compound  symmetry  system  theory  result
Co3Si2(0001) slab  P-3m1  slab: large  learned potential, on a structure that it relaxed and DFT didn't  adsorption energy of H by a learned potential, on a structure that it relaxed and DFT didn't 0.01 eV; adsorption energy of O by a learned potential, on a structure that it relaxed and DFT didn't 0.06 eV; adsorption energy of H less that of O by a learned potential, on a structure that it relaxed and DFT didn't -0.06 eV
Pd2MnSn(110) slab  Fm-3m  -  learned potential, on a structure that it relaxed and DFT didn't  adsorption energy of H by a learned potential, on a structure that it relaxed and DFT didn't -0.30 eV
orthorhombic MnNiSi(210) slab  -  slab: large  learned potential, on a structure that it relaxed and DFT didn't  adsorption energy of H by a learned potential, on a structure that it relaxed and DFT didn't -0.65 eV; adsorption energy of S by a learned potential, on a structure that it relaxed and DFT didn't -1.66 eV; adsorption energy of H less that of S by a learned potential, on a structure that it relaxed and DFT didn't 1.02 eV
MgZn3S4  P-43m  (100) surface, slab: large  learned potential, on a structure that it relaxed and DFT didn't  adsorption energy of H by a learned potential, on a structure that it relaxed and DFT didn't 1.52 eV
Heusler Ni2TiGa(110) slab  -  -  learned potential, on a structure that it relaxed and DFT didn't  adsorption energy of H by a learned potential, on a structure that it relaxed and DFT didn't -0.85 eV; adsorption energy of N by a learned potential, on a structure that it relaxed and DFT didn't -1.80 eV; adsorption energy of H less that of N by a learned potential, on a structure that it relaxed and DFT didn't 0.95 eV
MnPd3Cu4(001) slab  Immm  -  learned potential, on a structure that it relaxed and DFT didn't  adsorption energy of H by a learned potential, on a structure that it relaxed and DFT didn't -0.45 eV
Cu6AlO8(011) slab  Immm  slab: large  learned potential, on a structure that it relaxed and DFT didn't  adsorption energy of H by a learned potential, on a structure that it relaxed and DFT didn't -2.20 eV; adsorption energy of CH3 by a learned potential, on a structure that it relaxed and DFT didn't -0.94 eV; adsorption energy of H less that of CH3 by a learned potential, on a structure that it relaxed and DFT didn't -1.27 eV
L21 Co2ZrSn(110) slab  -  slab: large  learned potential, on a structure that it relaxed and DFT didn't  adsorption energy of H by a learned potential, on a structure that it relaxed and DFT didn't -0.91 eV; adsorption energy of Cl by a learned potential, on a structure that it relaxed and DFT didn't -2.44 eV; adsorption energy of H less that of Cl by a learned potential, on a structure that it relaxed and DFT didn't 1.54 eV
YPt2Si  Pnma  (101) surface  learned potential, on a structure that it relaxed and DFT didn't  adsorption energy of H by a learned potential, on a structure that it relaxed and DFT didn't -0.53 eV
TiCu2(001) slab  Cmcm  slab: large  learned potential, on a structure that it relaxed and DFT didn't  adsorption energy of H by a learned potential, on a structure that it relaxed and DFT didn't -0.50 eV
CeRuAsN(001) slab  P4/nmm  -  learned potential, on a structure that it relaxed and DFT didn't  adsorption energy of H by a learned potential, on a structure that it relaxed and DFT didn't -0.39 eV; adsorption energy of OH by a learned potential, on a structure that it relaxed and DFT didn't -1.86 eV; adsorption energy of H less that of OH by a learned potential, on a structure that it relaxed and DFT didn't 1.47 eV
BaPd2Ge(001) slab  Pmmn  -  learned potential, on a structure that it relaxed and DFT didn't  adsorption energy of H by a learned potential, on a structure that it relaxed and DFT didn't -0.15 eV; adsorption energy of CO by a learned potential, on a structure that it relaxed and DFT didn't -0.75 eV; adsorption energy of H less that of CO by a learned potential, on a structure that it relaxed and DFT didn't 0.61 eV
RhCu2(01-11) slab  P-3m1  -  learned potential, on a structure that it relaxed and DFT didn't  adsorption energy of H by a learned potential, on a structure that it relaxed and DFT didn't -0.59 eV; adsorption energy of CO by a learned potential, on a structure that it relaxed and DFT didn't -1.82 eV; adsorption energy of H less that of CO by a learned potential, on a structure that it relaxed and DFT didn't 1.23 eV
Ba2Ti6O13  C2/m  (100) surface  learned potential, on a structure that it relaxed and DFT didn't  adsorption energy of H by a learned potential, on a structure that it relaxed and DFT didn't -0.89 eV; adsorption energy of Cl by a learned potential, on a structure that it relaxed and DFT didn't -3.33 eV; adsorption energy of H less that of Cl by a learned potential, on a structure that it relaxed and DFT didn't 2.44 eV
Hf2CuAs(10-1) slab  P21/m  -  learned potential, on a structure that it relaxed and DFT didn't  adsorption energy of H by a learned potential, on a structure that it relaxed and DFT didn't -0.55 eV
Fe5Ni7  P4/mmm  (113) surface, slab: large  learned potential, on a structure that it relaxed and DFT didn't  adsorption energy of H by a learned potential, on a structure that it relaxed and DFT didn't -0.58 eV; adsorption energy of S by a learned potential, on a structure that it relaxed and DFT didn't -2.06 eV; adsorption energy of H less that of S by a learned potential, on a structure that it relaxed and DFT didn't 1.48 eV
Zr5Sn3O(11-22) slab  P63/mcm  -  learned potential, on a structure that it relaxed and DFT didn't  adsorption energy of H by a learned potential, on a structure that it relaxed and DFT didn't -1.16 eV
NaTi2O4  Pnma  (001) surface, slab: large  learned potential, on a structure that it relaxed and DFT didn't  adsorption energy of H by a learned potential, on a structure that it relaxed and DFT didn't 0.541 eV
Fe2Al3  I4/mmm  (001) surface, slab: large  learned potential, on a structure that it relaxed and DFT didn't  adsorption energy of H by a learned potential, on a structure that it relaxed and DFT didn't -0.17 eV; adsorption energy of CH3 by a learned potential, on a structure that it relaxed and DFT didn't 0.17 eV; adsorption energy of H less that of CH3 by a learned potential, on a structure that it relaxed and DFT didn't -0.35 eV
Sr2Pt2Cu(112) slab  Immm  -  learned potential, on a structure that it relaxed and DFT didn't  adsorption energy of H by a learned potential, on a structure that it relaxed and DFT didn't -0.59 eV
Zr6Pb2O  P4/mnc  (101) surface  learned potential, on a structure that it relaxed and DFT didn't  adsorption energy of H by a learned potential, on a structure that it relaxed and DFT didn't -1.24 eV
LaPd2Te2(210) slab  Pnma  -  learned potential, on a structure that it relaxed and DFT didn't  adsorption energy of H by a learned potential, on a structure that it relaxed and DFT didn't 0.37 eV
LiOs2O6(10-10) slab  P321  slab: large  learned potential, on a structure that it relaxed and DFT didn't  adsorption energy of H by a learned potential, on a structure that it relaxed and DFT didn't -1.01 eV; adsorption energy of S by a learned potential, on a structure that it relaxed and DFT didn't 0.18 eV; adsorption energy of H less that of S by a learned potential, on a structure that it relaxed and DFT didn't -1.19 eV
DyFe2SiC(112) slab  Cmcm  slab: large  learned potential, on a structure that it relaxed and DFT didn't  adsorption energy of H by a learned potential, on a structure that it relaxed and DFT didn't -0.99 eV